Simulation summary

1. Ag3AuC4N4S4 (P1, no. 1): AM05 (remark: doubtful: it includes the strain energy of another functional's geometry) energy of mixing from AgCNS and AuCNS in the C2/c structure 2.101 meV/atom